r2SCAN+rVV10 run on TlIrCl6 (space group R-3m) finished: ΔEf = -0.79 eV per atom
r2SCAN+rVV10 run on C13H13ClCuN2O3 (space group P-1) finished: occupation n_2p per N atom = 3.1, DOS-weighted average of E − E_VBM over occupied N 2p states = -4.97 eV, occupation n_1s per H atom = 0.7, DOS-weighted average of E − E_VBM over occupied H 1s states = -5.73 eV, occupation n_3d per Cu atom = 9.3, DOS-weighted average of E − E_VBM over occupied Cu 3d states = -2.05 eV
r2SCAN+rVV10 run on Bi1 Cl7 Tl4 (space group C2/m) finished: intralayer electron effective mass = 0.21 m_e, m*_DOS (electrons) = 3.2 m_e, effective density of states for electrons at T = 300 K = 1.4e+20 per cm³, energy of the next conduction band above the lowest one = 1.19 eV, hole effective mass mh* = 1.6 m_e, in-plane effective mass of holes = 1.5 m_e
r2SCAN shifted to the HSE06 gap run on Cu1 Eu1 Gd1 O4 (space group I4mm) finished: refractive index in the long-wavelength limit = 2.27, ε∞ = 5.17, n(589 nm) = 2.41, zero-frequency electronic birefringence Δn(0) = 0.377, refractive-index anisotropy at 589 nm = 0.497, optical absorption edge at 1 μm⁻¹ (direct transitions only) = 3.08 eV
r2SCAN run on Ba8AgAu2P (space group P2/m) finished: net magnetization = 0.05 μ_B/atom
r2SCAN+rVV10 run on Cs3Tb2YSe6 (space group C2/m) (remark: 4f levels left out) finished: hull distance = 2 meV atom⁻¹, mass per unit volume = 5.52 g/cc
r2SCAN+rVV10 run on Cs1 K1 Np1 S3 (space group C2/c) finished: hull distance = 96 meV atom⁻¹, cohesive energy = 4.28 eV per atom, mass per unit volume = 4.14 g/cc, DFT+SOC formation energy = -1.642 eV per atom
r2SCAN+rVV10 run on C16H12O4Sn (space group P-42_1c) finished: nearest-neighbour bond length d(H–C) = 1.08 Å, NN C–C separation = 1.36 Å, nearest-neighbour bond length d(C–O) = 1.36 Å, nearest-neighbour bond length d(Sn–C) = 2.12 Å